At the PET-OMat-S (machine-learned potential) level, Ru<sub>5</sub>Ni<sub>3</sub>Ag<sub>2</sub> in Cmmm (remark: without LO-TO splitting) shows a maximum zone-center phonon frequency (no LO-TO splitting) of 238 cm-1. According to EAM (force field), Mg<sub>2</sub>Pb in Fm-3m (uniaxial strain ∥ [110]: +1%) (remark: without LO-TO splitting) has a maximum zone-center phonon frequency (no LO-TO splitting) of 160 cm-1.